When tungsten iron boride (W5FeB4) in No. 83 is calculated with GGA-PBE, the average volume per atom is 11.1 Å³/atom. We ran r²SCAN on tungsten osmium boride (W2OsB2) in No. 128 and found that its E_f is -0.25 eV per atom. When CsHBrCl in Ima2 is calculated with HSE, the calculated E_g^dir is 5.86 eV. When zirconium niobium silicide (Zr3Nb2Si3) in No. 193 is calculated with GGA-PBE, the E_f is -0.81 eV per atom.